formula & system & method & result \\
\hline
monoclinic zirconia & H$_{\mathrm{i}}$–N$_{\mathrm{O}}$ complex, q = +2, 3-coordinate O site, point group C1 & HSE06 at r2SCAN's lattice & H...O separation between the hydrogen of the defect and the closest acceptor it points towards 2.137 Å; length of the defect's N-H bond 1.019 Å \\
sapphire (alumina) & H$_{\mathrm{i}}$–Ca$_{\mathrm{Al}}$ complex, charge 0, C1 symmetry, atom: the defect's H, with 1 O as neighbours & r2SCAN & d(H···O) to the closest acceptor that O–H points towards 1.82 Å; donor–acceptor distance d(O···O) for the closest acceptor faced by O–H 2.57 Å; θ(O-H...O) to the closest acceptor in front of the O-H bond 130 degrees \\